Calculated properties

Cr₃Ge (Fm3̄m, cubic), biaxial ε_∥ = +1%, (111) plane; LDA (VWN); net spin moment: 0.22 Bohr magnetons per atom
ScPtAuAl (F4̄3m, cubic); MACE-MPA-0 (machine-learned potential); volume per atom: 17.0 Å³/atom
Ag2CdSnSe2Te2 (C2); DFT (r2SCAN); average distance from the Cd site to its 4 nearest neighbors: 2.775 angstrom
neptunium trifluoride (NpF₃) (P6₃/mmc, hexagonal); DFT (r2SCAN); volume per atom: 13.2 Å³/atom
NbIr₂Al (Fm3̄m, cubic); hybrid DFT (HSE06); DOS within ~0.2 eV of E_F: 0.941 states/eV per atom
Ir₂Co₈Ni (C2/m, monoclinic); PET-OMat-S (machine-learned potential); bulk modulus K: 166 GPa
HfSn₂SSe₅ (P3m1, trigonal); rev-vdW-DF2; CBM effective mass: 0.39 m₀
51R-SiC (R3m), +3.6% uniaxial strain along [0001], other dimensions held; DFT-PBEsol (remark: doubtful); CBM effective mass: 0.50 m₀ [measured: unstrained SiC (phase not stated): electron mass 0.6 m_e]
CsAlTe2 (Immm), at 8 GPa; DFT (r2SCAN); volume per atom: 31.2 Å³/atom
Mn₂AgAl₃ (P4/mmm, tetragonal), uniaxial [001] strain of -4.5%; WC; volume per atom: 13.6 Å³/atom
fergusonite lutetium niobate (C2/c, monoclinic), uniaxially strained by +2% along [010], zero transverse strain; HSE12s+SOC (remark: doubtful); CBM effective mass: 1.37 m₀
CuInSn (P4mm); PET-OMAD-S (machine-learned potential); bulk modulus K: 57 GPa
MnGaAl₃ (Imma, orthorhombic), biaxial ε_∥ = +0.75%, (001) plane; PBEsol+DMFT; theoretical band gap: 0.00 eV
FeRh₂In (P4/mmm, tetragonal); DFT-PBEsol; C12: 206.4 GPa; C13: 166.9 GPa; C33: 250.9 GPa; C44: 98.90 GPa; highest spin magnetic moment among all atomic sites: 3.168 μ_B; magneto-crystalline anisotropy energy per atom (positive values indicate an easy axis): -0.157 meV/atom
CoIrGe₂ (P2₁, monoclinic); PBEsol+DMFT; max. long-lived d moment (PM state): 0.139 μ_B; max. instantaneous d moment: 1.367 μ_B; quasiparticle mass renormalization: 1.267
Sc₄SnBiTe₂ (P2/m, monoclinic); r²SCAN-L; DOS within ~0.2 eV of E_F: 0.368 states/eV per atom
Cd2Zn3Se3Te2 (R3m), at 0.5 GPa; hybrid DFT (HSE06); theoretical smallest direct gap: 0.872 eV
CaPd₄O₈ (R3̄m, rhombohedral); DFT (r2SCAN); mass density: 5.381 g/cm³; mean nearest-neighbor separation: 2.062 angstrom; lattice parameter a: 6.179 angstrom; unit-cell edge length c: 16.63 angstrom; average distance from the Ca site to its 6 nearest neighbors: 2.398 angstrom
Ta3NbSn2O12 (P1); DFT (r2SCAN) (remark: doubtful: it includes the strain energy of another functional's geometry); formation energy per atom: -2.74 eV/atom
W₄Ag (I4/m, tetragonal); DFT (LDA); DOS within ~0.2 eV of E_F: 0.787 states/eV per atom
PN₂F₅ (Immm, orthorhombic); GW (G0W0@HSE06); theoretical smallest direct gap: 13.29 eV
HfMo2Se8 (P-3m1); SCAN; CBM effective mass: 0.70 m₀
PdCu₄In (F4̄3m, cubic); MACE-MPA-0 (machine-learned potential); volume per atom: 14.0 Å³/atom
W₃NbS₂Se₄Te₂ (P3m1, trigonal); r²SCAN+D3(BJ); mass density: 8.315 g/cm³; mean nearest-neighbor separation: 2.566 angstrom; lattice parameter a: 3.353 angstrom; unit-cell edge length c: 26.25 angstrom; average distance from the Nb site to its 6 nearest neighbors: 2.574 angstrom
Co₂NiAl (Fm3̄m, cubic), uniaxial [111] strain of -1.6%; BEEF-vdW; volume per atom: 11.3 Å³/atom
Ga₂AlB₂N₅ (R3m, rhombohedral); hybrid DFT (HSE06); theoretical smallest direct gap: 4.628 eV; median photon energy of the optical transitions: 10.68 eV
Ag₂IrBr₆ (Fm3̄m, cubic), in the K₂IrBr₆ lattice; HSE12s; DOS within ~0.2 eV of E_F: 0.874 states/eV per atom
ZnGa₂GeO₆ (R3, rhombohedral); TASK; orientationally averaged effective hole mass (harmonic average): 1.944 m₀
Sr₃SnSe (Pm3̄m, cubic); PET-MAD-S 1.6 (machine-learned potential); bulk modulus K: 37 GPa
Lu₃Fe₂Co₆Ni (R3̄m, rhombohedral); WC (remark: doubtful: it includes the strain energy of another functional's geometry); formation energy per atom: -0.23 eV/atom
LaIrSbO₆ (P312, trigonal); SevenNet-l3i5 (machine-learned potential); formation energy per atom: -1.80 eV/atom
rubidium hexafluoromanganate(IV) (Rb₂MnF₆) (P6₃mc, hexagonal), in the ferromagnetic phase; hybrid DFT (HSE06); highest spin magnetic moment among all atomic sites: 2.890 μ_B